Calculated properties

We ran DFT-HSE06 on the (100) surface of Zr2Ni2Sn (space group P42/mnm) (7.0 Å film) and found that its calculated bandgap is 0.0 eV.
We ran GW (G₀W₀@PBEsol) on monoclinic As1 Ca2 H2 P1 Zn2 (space group Cm) and found that its calculated bandgap is 1.7 eV.
We ran DFT-r2SCAN on orthorhombic Cr1 Fe2 Rh3 (space group Cmmm) and found that its calculated bandgap is 0.0 eV.
When the (11-20) surface plane of rhombohedral Hf1 N2 Zn1 (space group R-3m) (9.9 Å thick film) is calculated with DFT-HSE06, the calculated bandgap is 2.6 eV.
We ran DFT-HSE06 on the (1 0 0) surface plane of tetragonal Ge3 La1 Ni1 (space group I4mm) (4.4 Å thick film) and found that its calculated bandgap is 0.0 eV.
We ran HISS on the (10-10) surface of YPd2Sn (space group P63/mmc) (7.8 Å film) and found that its calculated bandgap is 0.0 eV. Measurements on bulk YPd2Sn (D0_3 (BiF3 type), Fm-3m) find a band gap of 0 eV (a metal, no gap).
We ran DFT-HSE06 on a free-standing 2D crystal of Pt3 S2 Se2 Te2 and found that its calculated bandgap is 1.3 eV.
We ran DFT-HSE06 on the (0 0 1) surface plane of monoclinic Ag2 Pd5 (space group C2/c) (3.6 Å thick film) and found that its calculated bandgap is 0.0 eV.
We ran DFT-HSE06 on a (0001) film of TaRu3 (about 9 Å thick, with Rh for the outermost Ru) and found that its calculated bandgap is 0.0 eV.
We ran HISS on orthorhombic Co1 Nb1 Te2 (space group Cmce) and found that its calculated bandgap is 0.0 eV.
We ran HISS on the (100) surface of Ga2O3 (space group Pbcn) (11.0 Å film) and found that its calculated bandgap is 5.1 eV. In experiments on bulk Ga2O3 (β, C2/m), the optical gap is 4.7 eV (single crystal, (100) face, UV transmission).
We ran DFT-PBEsol on the (0 1 0) surface plane of orthorhombic Ni2B (dinickel boride) (space group Pnma) (9.6 Å thick film) and found that its calculated bandgap is 0.0 eV. Experimentally, bulk Ni2B (I4/mcm) has a band gap of 0 eV (metallic, no gap).